Simulation summary

| compound | space group | functional | number of electrons per f.u. not assigned to any atom |
|---|---|---|---|
| Y5Pd2Ag | I4/mcm | DFT-r2SCAN | 0.12 |
| Sr6Zn2In | Immm | DFT-r2SCAN | 0.26 |
| Ca4Pt | I41/amd | DFT-r2SCAN | 0.59 |
| Y12Ni6Zn | Im-3 | DFT-r2SCAN | 1.36 |